wurtzite gallium mononitride, V_Ga-H_i associate, charge 0, spin 1, about Cs symmetry, nucleus: Ga with 4 N at 1.93 to 1.95 Å, 1.93 Å from the atom with the most spin, mean of 2 alike, the higher in isotropic coupling's size of 2 such | r²SCAN on HSE06 geometries | ⁶⁹Ga quadrupole coupling constant 10.6 MHz | Voronoi spin population of the atom -0.006 electrons